{"compound": "tetragonal Ca2 Cu4 P1 Si3", "space_group": "P4mm", "method": "DFT-r2SCAN", "electric field gradient (EFG) Vzz at phosphorus nuclei [×10²¹ V/m²]": 2.86, "P quadrupolar asymmetry parameter ηQ": 0.00}
{"compound": "cubic Ag1 Pd1 Y2", "space_group": "Fm-3m", "method": "DFT-r2SCAN", "reflectivity for light of wavelength 450 nm [%]": 27, "reflectivity for light of wavelength 550 nm [%]": 46, "reflectivity for light of wavelength 633 nm [%]": 49, "reflectivity for light of wavelength 650 nm [%]": 50}
{"compound": "monoclinic Ba1 Hf1 Se3", "space_group": "C2/c", "method": "r2SCAN+rVV10", "mean atomic volume [A^3/atom]": 28.2}
{"compound": "rhombohedral Ir3 La8 Pt1 Te4", "space_group": "R-3m", "method": "r2SCAN+rVV10", "wavelength of the dip in reflectivity [nm]": 730, "R at the reflectance dip [%]": 23}
{"compound": "orthorhombic Bi2 Ca1 O4", "space_group": "Fdd2", "method": "DFT-r2SCAN", "electron effective mass mn* (density of states) [m_0]": 0.64, "electron effective density of states (Nc) at 300 K [per cm³]": 1.3e+19, "CB1–CB2 separation [eV]": 0.00, "effective mass of a hole (m*h) [m_0]": 0.66, "density of states effective mass of holes [m_0]": 1.2, "Nv at 300 K [per cm³]": 3.1e+19}
{"compound": "orthorhombic Ge3 La2 Ru1", "space_group": "Fmmm", "method": "DFT-r2SCAN", "minimum Ru–Ge interatomic distance [Å]": 2.42, "minimum La–Ru interatomic distance [Å]": 3.23, "minimum La–Ge interatomic distance [Å]": 3.24}
{"compound": "orthorhombic Ga3 Ta1 V4", "space_group": "Immm", "method": "DFT-r2SCAN", "Ta 5d orbital occupancy per atom": 4.2, "tantalum 5d band centre (filled states only, Fermi level at zero) [eV]": -2.49, "V 3d orbital occupancy per atom": 4.0, "vanadium 3d band centre (filled states only, Fermi level at zero) [eV]": -1.55, "Ga 4s orbital occupancy per atom": 1.1, "gallium 4s band centre (filled states only, Fermi level at zero) [eV]": -7.23}
{"compound": "Sr6Sb3P", "space_group": "P21/c", "method": "r2SCAN+rVV10", "me* [m_0]": 0.25}